formula	system	method	F-Zr distance at the transition state (a bond that the reaction forms) [Å]	C-O distance at the transition state (a bond that the reaction forms) [Å]	C-F distance at the transition state (a bond that the reaction breaks) [Å]	lower bound on the transition state's imaginary frequency [cm-1]
clean (-111) facet of m-ZrO2	ligand transfer O* + CF4 → O-CF3* + F*, which hands F to a top Zr atom (originally bonded to 6 O), periodic surface cell, 1.33 nm² in area	r2SCAN+rVV10	2.10	2.01	1.87	380